1. SiH4 + clean bixbyite Y2O3(111) system, molecular adsorbate, areal density 0.52 nm⁻²: HSE06-D3//r2SCAN+rVV10 (remark: not checked against measurements) E_ads (negative for stable adsorption) -0.98 eV
2. SiBr3N(CH3)2 adsorbed on Si-terminated t-MoSi2(112): optB88-vdW//rev-vdW-DF2 (remark: the same calculation in rev-vdW-DF2 missed its lab check) adsorption energy (negative values indicate binding) -1.11 eV, formation energy referenced to gas-phase CH4, NH3, SiH4, HBr and H2 -2.19 eV
3. H2S/α-quartz SiO2(0001) (bare, Si–O–Si-terminated), molecular adsorbate, areal density 0.70 nm⁻²: rev-vdW-DF2//r2SCAN+rVV10 (remark: not checked against measurements) E_ads (negative for stable adsorption) -0.17 eV
4. C2F4 adsorbed on hydroxylated α-Al2O3(0001), with 15.3 bridging OH per nm², coverage 0.73 per nm², intact: r2SCAN+rVV10 (remark: not checked against measurements) E_ads (negative for stable adsorption) -0.48 eV
5. SiCl2 adsorbed on silicon (100)-(2×1) with one OH and one H on every dimer, the OH groups lined up on the same side of the row, molecular adsorbate, areal density 0.85 nm⁻²: HSE06-D3//r2SCAN+rVV10 (remark: not checked against measurements; at best metastable, as a reacted form is lower in r2SCAN+rVV10) E_ads (negative for stable adsorption) -1.30 eV
6. acetylacetone (enol) adsorbed on bare TiN(100), coverage 0.86 per nm², intact: vdW-DF2 (remark: the same calculation in r2SCAN+rVV10 missed its lab check) E_ads (negative for stable adsorption) -1.54 eV
7. adsorbed SF6 on clean AlN(10-10), molecular adsorbate, areal density 1.08 nm⁻²: HSE06-D3//r2SCAN+rVV10 (remark: not checked against measurements; at best metastable, as a reacted form is lower in r2SCAN+rVV10) E_ads (negative for stable adsorption) -0.38 eV
8. HfBr4 adsorption complex on Si0.5Ge0.5(100)-(2x1) at an hydrogen coverage of one atom per dimer atom, molecular adsorbate, areal density 0.82 nm⁻²: HSE06-D3//r2SCAN+rVV10 (remark: not checked against measurements; one random arrangement of the alloy) E_ads (negative for stable adsorption) -0.82 eV
9. C6H6 adsorbed on the (110) facet of Mo3Si with Si as the terminating layer: RPBE//rev-vdW-DF2 (remark: the same calculation in rev-vdW-DF2 missed its lab check) adsorption energy (negative values indicate binding) 0.25 eV, formation energy relative to CH4(g) and H2(g) 7.25 eV
10. COS on the bare molybdenum (110) surface, molecular adsorbate, areal density 0.89 nm⁻²: r2SCAN+rVV10 (remark: this method missed its lab check; partly dissociated, with a bond stretched by over 18%; at best metastable, as a reacted form is lower in r2SCAN+rVV10) E_ads (negative for stable adsorption) -3.07 eV
11. CoCp(CO)2 adsorbed on Ru(0001), with a full layer of H in fcc hollows, molecular adsorbate, areal density 0.99 nm⁻²: r2SCAN+rVV10 (remark: not checked against measurements) E_ads (negative for stable adsorption) -0.66 eV
12. SiF4 adsorbed on the (111) facet of NiSi2 with Si as the terminating layer: optB88-vdW//rev-vdW-DF2 (remark: the same calculation in rev-vdW-DF2 missed its lab check) adsorption energy (negative values indicate binding) -0.27 eV, formation energy taking HF(g), SiH4(g) and H2(g) as reference states -5.63 eV
13. HNMe2 adsorbed on fluorinated bixbyite In2O3(111), with 3.4 bridging F per nm², molecular adsorbate, areal density 0.56 nm⁻²: RPBE-D3//r2SCAN+rVV10 (remark: not checked against measurements) E_ads (negative for stable adsorption) -1.31 eV
14. H2O/β-Si3N4(0001) with 6.0 OH and 6.0 NH per nm², molecular adsorbate, areal density 0.67 nm⁻²: CCSD(T)-corrected RPA+rSE//r2SCAN+rVV10 (remark: not checked against measurements; the surface is metastable, as it has a lower form) E_ads (negative for stable adsorption) -0.53 eV
15. MeOH adsorbed on bare CoSi2(111), ending in a Si-Co-Si trilayer, molecular adsorbate, areal density 0.91 nm⁻²: vdW-DF2 (remark: not checked against measurements) E_ads (negative for stable adsorption) -0.28 eV
16. adsorbed C2H4 on clean NiAl(110), molecular adsorbate, areal density 1.08 nm⁻²: r2SCAN+rVV10 (remark: this method missed its lab check) E_ads (negative for stable adsorption) -0.63 eV
17. Co(0001) with adsorbed CH3F: r2SCAN+rVV10//rev-vdW-DF2 (remark: the same calculation in rev-vdW-DF2 missed its lab check) adsorption energy (negative values indicate binding) -0.32 eV, formation energy taking CH4(g), HF(g) and H2(g) as reference states 0.88 eV
18. B2H6 adsorbate on 4H-SiC(0001) with a complete Si–H termination layer, molecular adsorbate, areal density 1.02 nm⁻²: ωB97M-V//r2SCAN+rVV10 (remark: not checked against measurements) E_ads (negative for stable adsorption) -0.21 eV
19. Al(NMe2)3 adsorbed on bare Ir(111), coverage 0.98 per nm², intact: r2SCAN+rVV10 (remark: this method missed its lab check; counts from the monomer, though the vapour can be largely dimers) E_ads (negative for stable adsorption) -3.92 eV
20. adsorbed SiH2I2 on clean RuAl(110), molecular adsorbate, areal density 1.00 nm⁻²: rev-vdW-DF2 (remark: the same calculation in r2SCAN+rVV10 missed its lab check; at best metastable, as a reacted form is lower in r2SCAN+rVV10) E_ads (negative for stable adsorption) -1.55 eV
21. Cl2 on the Ge(100)-(2×1):Cl surface, one Cl on every dimer atom, molecular adsorbate, areal density 0.78 nm⁻²: HSE06-D3//r2SCAN+rVV10 (remark: not checked against measurements; at best metastable, as a reacted form is lower in r2SCAN+rVV10) E_ads (negative for stable adsorption) -0.20 eV
22. N2 adsorption on fluorinated β-Ga2O3(010) (2.9 F_t and 8.7 F_br per nm²), molecular adsorbate, areal density 0.73 nm⁻²: ωB97M-V//r2SCAN+rVV10 (remark: not checked against measurements; the surface is metastable, as it has a lower form) E_ads (negative for stable adsorption) -0.37 eV
23. CH3Cl* on Si-terminated HfSi(210) (cell axes b < c < a): r2SCAN+rVV10//rev-vdW-DF2 (remark: the same calculation in rev-vdW-DF2 missed its lab check) adsorption energy (negative values indicate binding) -0.86 eV, formation energy taking CH4(g), HCl(g) and H2(g) as reference states 0.08 eV
24. Ti(NMe2)4 adsorbed on a free monolayer of h-BN, molecular adsorbate, areal density 0.74 nm⁻²: rev-vdW-DF2//r2SCAN+rVV10 (remark: not checked against measurements) E_ads (negative for stable adsorption) -0.57 eV
25. AlMe3 adsorbed on bare monoclinic HfO2(001), molecular adsorbate, areal density 0.95 nm⁻²: RPA@PBEsol//r2SCAN+rVV10 (remark: not checked against measurements; counts from the monomer, though the vapour can be largely dimers; the surface is metastable, as it has a lower form; at best metastable, as a reacted form is lower in r2SCAN+rVV10) E_ads (negative for stable adsorption) -2.12 eV
26. hexafluorobutadiene adsorbed on amorphous InGaZnO4 with 6.9 OH per nm², coverage 0.86 per nm², intact: r2SCAN+rVV10 (remark: not checked against measurements; electrons probably enter the slab's conduction band, so it's sensitive to the cell and method; a lower structure may have been missed; one small patch, and a learned potential made the glass; the surface is metastable, as it has a lower form; a bond of the surface opens) E_ads (negative for stable adsorption) -1.84 eV
27. W(110) with adsorbed WOF2: RPBE//rev-vdW-DF2 (remark: the same calculation in rev-vdW-DF2 missed its lab check) adsorption energy (negative values indicate binding) -3.61 eV, E_f (vs. W(s), HF(g), H2O(g), H2(g)) -2.47 eV
28. CF2 adsorbed on the clean m-ZrO2(-111) surface, molecular adsorbate, areal density 0.75 nm⁻²: rev-vdW-DF2//r2SCAN+rVV10 (remark: not checked against measurements; partly dissociated, with a bond stretched by over 18%; at best metastable, as a reacted form is lower in r2SCAN+rVV10; a bond of the surface opens) E_ads (negative for stable adsorption) -1.87 eV
29. CH4 adsorbed on a freestanding graphene sheet, molecular adsorbate, areal density 0.77 nm⁻²: r2SCAN+rVV10 E_ads (negative for stable adsorption) -0.13 eV
30. Ni(acac)2 adsorbed on Ni/Si-terminated NiSi(111) precovered with 1.3 acac per nm², 1.54 nm² cell, acac: acetylacetonate: rev-vdW-DF2 (remark: this method missed its lab check on clean surfaces) adsorption energy (negative values indicate binding) -1.76 eV
31. Al(Me-amd)(CH3)2 adsorbed on Cu(111), Me-amd: N,N'-dimethylacetamidinate: RPBE//rev-vdW-DF2 (remark: the same calculation in rev-vdW-DF2 missed its lab check) adsorption energy (negative values indicate binding) 1.02 eV, E_f (vs. Al(s), CH4(g), NH3(g), H2(g)) 6.65 eV
32. Al(CH2CHCH2)(C2H5)2(ads) on RhAl(110) with Al/Rh termination: RPBE//rev-vdW-DF2 (remark: the same calculation in rev-vdW-DF2 missed its lab check) adsorption energy (negative values indicate binding) -0.56 eV, ΔE_f (vs. Al(s), CH4(g), H2(g)) 6.38 eV